crystal & system & method & remark & result \\
\hline
bare Si(100), with buckled dimers (p(2×2)) & band of the rock of CH3 bonded to C (mixed with the rock of CH3 bonded to N; rock of CH2 bonded to C and N; the higher in wavenumber of 2 such; one mode per cell) at the reacting site after the step Hf(NEtMe)4 → Hf(NEtMe)3* + NEtMe*, 1.2 nm² cell & GGA-PBEsol & the product may have lower forms & harmonic frequency 1202 cm-1 \\
α-cristobalite SiO2(101) with 4.9 single silanols per nm² & band of the Si-O stretch of OH bonded to Si (mixed with the bend of OH bonded to Si; motion of the slab's own bonds; 6 modes per cell) at the reacting site after the step Hf-O-H* + TiCl4 → Hf-O-TiCl3* + HCl (earlier: HfCl4 binds at O-H and loses Cl as HCl, then H2O replaces the grafted group's Cl with OH, releasing HCl (three times)), 1.6 nm² cell & rev-vdW-DF2 & such values missed their lab check in r2SCAN+rVV10; the product may have lower forms & intensity-weighted ⟨ν̃_harm⟩ 922 cm-1 \\
amorphous Si3N4 surface terminated with 4.3 NH2 and 4.3 NH groups per nm² & band of the rock of CH3 bonded to N (the 2nd highest in wavenumber of 4 such; one mode per cell) at the reacting site after the step N-H* + Hf(NMe2)4 → N-Hf(NMe2)3* + HNMe2, slab model with a cell area of 1.2 nm² & rev-vdW-DF2 & such values missed their lab check in r2SCAN+rVV10; one small patch, and a learned potential made the glass; the product may have lower forms & harmonic frequency 1179 cm-1 \\
clean Ru(0001) surface & band of the umbrella of CH3 bonded to C (4 modes per cell) at the reacting site after the step SiH3(NiPr2) → SiH3* + NiPr2*, slab model with a cell area of 1.0 nm² & rev-vdW-DF2 & such values missed their lab check in r2SCAN+rVV10; the product may have lower forms & intensity-weighted ⟨ν̃_harm⟩ 1339 cm-1 \\
α-Al2O3(0001) (hydroxylated, bridging OH: 15.3 nm⁻²) & band of the symmetric C-H stretch of CH3 bonded to C (one mode per cell) at the reacting site after the step O-H* + Si(nPr)Cl3 → O-Si(nPr)Cl2* + HCl, slab model with a cell area of 1.4 nm² & GGA-PBEsol & such values missed their lab check in r2SCAN+rVV10; the product may have lower forms & harmonic frequency 2925 cm-1 \\